Computed values

Formula, Symmetry, Functional, Result
Mg3Ir5B2, No. 127, r2SCAN, 5d orbital population per Ir atom (occupied states) 8.2; Ir 5d-band center vs. EF (occupied states) -2.85 eV; 2p orbital population per B atom (occupied states) 2.6; B 2p-band center vs. EF (occupied states) -5.18 eV
K4NaU3O12, No. 229, r2SCAN, minimum uranium–oxygen bond distance d_min 1.90 angstrom; minimum sodium–oxygen bond distance d_min 2.42 angstrom; minimum potassium–oxygen bond distance d_min 3.05 angstrom
C6H4N2S2, No. 14, r2SCAN+rVV10, effective mass of electrons 3.70 mₑ
HfCo4Ir, No. 216, r2SCAN, magnetic moment 1.20 μB per atom